We ran DD-PBE0 on HSE06 geometries on a pair made of F at the O position and interstitial F (F_O–F_i) in bixbyite diindium trioxide (charge +1, spin 1/2, about C1 symmetry, nucleus: In with 6 O at 2.11 to 2.21 Å, 4.52 Å from the atom with the most spin) (remark: the isotropic part lacks core polarization) and found that its Fermi contact hyperfine parameter a of ¹¹⁵In is -187 MHz and its axial hyperfine parameter b for indium-115 (with A∥ = a + 2b) is 5.95 MHz.
When a pair made of W at the In position and an In vacancy (WIn–VIn) in InGaZnO4 (indium gallium zinc oxide) (#10) (Ga and Zn ordered in rows, charge +1, spin 1/2, on the In site with 6 O at a mean 2.19 Å and the In site with 6 O at a mean 2.19 Å, about C1 symmetry, nucleus: In with 6 O at 2.13 to 2.24 Å, 5.06 Å from the atom with the most spin) is calculated with hybrid DFT (HSE06) (remark: the isotropic part lacks core polarization), the Fermi contact hyperfine parameter a of ¹¹⁵In is -4.89 MHz and the axial hyperfine parameter b for indium-115 (with A∥ = a + 2b) is 0.25 MHz.